DFT results

## sodium iron arsenide (P4/nmm, #129), uniaxial strain ε = -1% along [001]
PET-OMat-S (machine-learned potential) results
lowest zone-center optical phonon frequency (negative if imaginary): 125.8 cm^-1

## hafnium disilicide (Fddd, #70), lattice fixed to that of VSi2
GGA-PBE results
lowest zone-center optical phonon frequency (negative if imaginary): 153.5 cm^-1

## Na3Au (Fm-3m)
WC results
lowest zone-center optical phonon frequency (negative if imaginary): 68.58 cm^-1

## GaIn3N3As (P3m1, #156), under +1.5% shear between [0001] and [11-20]
PET-OMAD-S (machine-learned potential) results
lowest zone-center optical phonon frequency (negative if imaginary): 42.23 cm^-1

## orthorhombic silicon(IV) selenide, biaxially strained by -1.5% in the (100) plane
r2SCAN+D3(BJ) results
lowest zone-center optical phonon frequency (negative if imaginary): 52.05 cm^-1

## AlIn6P7 (I-4m2, #119)
MACE-MPA-0 (machine-learned potential) results
lowest zone-center optical phonon frequency (negative if imaginary): 44.60 cm^-1

## TaNbP2 (P-6m2)
PET-OMat-S (machine-learned potential) results
remark: doubtful: it relaxed to a cell whose proportions differ from the given one's by over 8%
lowest zone-center optical phonon frequency (negative if imaginary): 82.06 cm^-1

## cubic argentous oxide
BLYP results
lowest zone-center optical phonon frequency (negative if imaginary): 27.24 cm^-1

## Ba2NbTiO6 (P4/mmm), +4.5% shear strain between [100] and [001]
PET-OMat-S (machine-learned potential) results
lowest zone-center optical phonon frequency (negative if imaginary): -76.65 cm^-1

## Cd2SrAs2 (P-3m1, #164)
PET-MAD-S 1.6 (machine-learned potential) results
lowest zone-center optical phonon frequency (negative if imaginary): 61.69 cm^-1

## scandium orthoniobate (Cmmm, #65), uniaxial strain ε = +1.5% along [100]
MACE-MPA-0 (machine-learned potential) results
lowest zone-center optical phonon frequency (negative if imaginary): -128.7 cm^-1

## Zn4AuMn3 (Cmmm, #65)
SevenNet-l3i5 (machine-learned potential) results
lowest zone-center optical phonon frequency (negative if imaginary): 49.56 cm^-1

## ordered PbTe0.25Se0.75 (Pm-3m, #221), uniaxial strain ε = -3.6% along [111]
PET-MAD-S 1.6 (machine-learned potential) results
lowest zone-center optical phonon frequency (negative if imaginary): -38.51 cm^-1

## GeSi11 (Pmm2, #25)
PET-OMAD-S (machine-learned potential) results
lowest zone-center optical phonon frequency (negative if imaginary): 84.84 cm^-1

## WTa (Cmmm, #65), uniaxial strain ε = +3% along [100]
PET-OMAD-S (machine-learned potential) results
lowest zone-center optical phonon frequency (negative if imaginary): 127.5 cm^-1

## SiGe3 (P-4m2), +3.6% biaxial strain in the (001) plane
GFN1-xTB (tight binding) results
lowest zone-center optical phonon frequency (negative if imaginary): 74.14 cm^-1